Simulation summary

With RPBE//r2SCAN+rVV10, we obtain for the reaction O-H* + Sn(tBu)(NMe2)3 → O-Sn(tBu)(NMe2)2* + HNMe2 (first ligand exchange) on hydroxylated wurtzite ZnO(0001) surface with a bridging OH density of 5.6 nm⁻² (periodic surface cell, 1.08 nm²) (remark: r2SCAN+rVV10 missed its lab check on barriers; the polar slab has an unscreened field) an energy barrier measured from the adsorbed state of 0.00 eV, a transition-state energy relative to the separated reactants of 0.87 eV, an energy barrier of the reverse surface reaction, from adsorbed products of 0.79 eV and a maximum uphill energy along the full pathway through desorption, from any state to any later one of 0.87 eV.
With rev-vdW-DF2 on r2SCAN+rVV10 geometries, we obtain for the reaction Si-O + NH3 → Si-NH2 + H-O of one molecule with one Si-O bond in amorphous SiO₂ structure of typical density obtained via bond-switching moves (single 1.63 Å bond picked for low TS energy, attacked Si 4-fold coordinated by O, leaving O 2-fold coordinated by Si, bond angle at that O 133°) (remark: barely checked against measurements; the glass is a bond-switching model; other bonds change too; probably about 0.2 eV too low, to judge by coupled cluster on molecules; includes the molecule's move from another atom, where it may react more easily) an energy barrier relative to the most stable pre-reaction complex at the bond of 1.16 eV.